First-principles data

Crystal; Space group; Functional; Volume [A^3/atom]
sodium lutetium bromide Na₃LuBr₆; R3; PBEsol; 29.9